DFT results

amorphous (Sn0.71Hf0.29)O2
functional: r2SCAN+rVV10
remark: a learned potential made the glass
average Born effective charge of Hf: 4.93 e
average Born effective charge of O: -2.20 e
average Born effective charge of Sn: 4.17 e

amorphous Si-P-Ba-O (cation ratio Si:P:Ba = 54:29:17)
functional: r2SCAN+rVV10
remark: a learned potential made the glass
average Born effective charge of Ba: 2.64 e
average Born effective charge of O: -1.63 e
average Born effective charge of P: 3.41 e
average Born effective charge of Si: 3.30 e

amorphous Si-La-O (cation ratio Si:La = 95:5)
functional: r2SCAN+rVV10
remark: a learned potential made the glass; the cells have voids
average Born effective charge of La: 3.61 e
average Born effective charge of O: -1.63 e
average Born effective charge of Si: 3.19 e

amorphous La-Ta-Al-Hf-O (cation ratio La:Ta:Al:Hf = 53:27:15:5)
functional: r2SCAN+rVV10
remark: a learned potential made the glass
average Born effective charge of Al: 2.75 e
average Born effective charge of Hf: 4.93 e
average Born effective charge of La: 4.16 e
average Born effective charge of O: -2.41 e
average Born effective charge of Ta: 5.39 e

amorphous Sb2SeS
functional: r2SCAN+rVV10
remark: a learned potential made the glass
average Born effective charge of S: -2.47 e
average Born effective charge of Sb: 2.43 e
average Born effective charge of Se: -2.33 e

amorphous Hf71Y19Si10 oxide
functional: r2SCAN+rVV10
remark: a learned potential made the glass
average Born effective charge of Hf: 4.89 e
average Born effective charge of O: -2.39 e
average Born effective charge of Si: 3.45 e
average Born effective charge of Y: 3.90 e

amorphous Si77Ca23 oxynitride with 52% N
functional: r2SCAN+rVV10
remark: a learned potential made the glass
average Born effective charge of Ca: 2.44 e
average Born effective charge of N: -2.25 e
average Born effective charge of O: -1.92 e
average Born effective charge of Si: 3.10 e

amorphous Sn-Ga-Zn-O (cation ratio Sn:Ga:Zn = 46:35:19)
functional: r2SCAN+rVV10
remark: a learned potential made the glass
average Born effective charge of Ga: 3.05 e
average Born effective charge of O: -2.05 e
average Born effective charge of Sn: 4.04 e
average Born effective charge of Zn: 2.21 e